DFT results

Ta11TiAl3C9 (No. 8), middle pair / r2SCAN+SOC / N(E) within ~0.4 eV of EF: 0.274 states/eV per atom